Task: estimate the TASK result for tetragonal NpOSe [P4/nmm, tetragonal].
Answer: maximum local spin moment 3.366 μ_B